| crystal | space group | functional | bulk modulus [GPa] |
|---|---|---|---|
| In2Mg3Sr | C2/m, No. 12 | r2SCAN+rVV10 | 38 |
| BeCd3S4 | I-42m, No. 121 | r2SCAN | 68 |
| AcN2 | C2/c | r2SCAN | 102 |
| CuLaS3 | P2_1, No. 4 | r2SCAN | 69 |
| AlC3La3 | Pmma, No. 51 | r2SCAN+rVV10 | 65 |
| NdPdPt2B | P4mm | r2SCAN | 175 |
| Tl3NbO4 | Imm2 | r2SCAN | 23 |
| N3TaZn2 | Cmc2_1, No. 36 | r2SCAN | 157 |
| BLaN2 | P-1, No. 2 | r2SCAN | 128 |
| CuO2Sr | Cmcm, No. 63 | r2SCAN | 101 |
| Co3Fe2Th | Cmmm, No. 65 | r2SCAN | 138 |
| InMg2Rh3 | Cmmm, No. 65 | r2SCAN | 144 |
| CsCl-type MnRh | - | r2SCAN | 174 |
| K2AlF5 | P4/mmm | r2SCAN | 31 |
| Cd8Hg7ReS8Te8 | P1, No. 1 | r2SCAN+rVV10 | 45 |
| Al4Ba7Ge9 | Fmm2, No. 42 | r2SCAN+rVV10 | 43 |
| La4SbTe3 | I4/mmm, No. 139 | r2SCAN+rVV10 | 60 |
| Ti3Rh2Cd3 | P-62m | r2SCAN | 131 |
| CsGaSe3 | P2_1/c, No. 14 | r2SCAN+rVV10 | 15 |
| AgCu16Hg8S8Si7Te24 | Cm, No. 8 | r2SCAN+rVV10 | 58 |
| La8P4Se3 | C2/m, No. 12 | r2SCAN+rVV10 | 69 |
| CuPd2Pt | Cmmm, No. 65 | r2SCAN | 203 |
| Hf3Ni7Si4 | C2/m, No. 12 | r2SCAN | 195 |
| MnNbPd6 | P4/mmm, No. 123 | r2SCAN | 178 |
| YBi3O6 | R-3 | r2SCAN+rVV10 | 63 |
| CrCuP2S6 | P2_1/c, No. 14 | r2SCAN+rVV10 | 38 |
| anti-Th3P4-type Bi3Gd4 | - | r2SCAN+rVV10 | 63 |
| BaBi2O6 | P-31m | r2SCAN | 77 |
| Ca2In8Pd | P4/mmm, No. 123 | r2SCAN | 51 |
| CClF3 | Cmc2_1, No. 36 | r2SCAN+rVV10 | 9 |
| BHo5Te4 | C2/m, No. 12 | r2SCAN | 64 |
| C2Ta2V | R-3m, No. 166 | r2SCAN | 271 |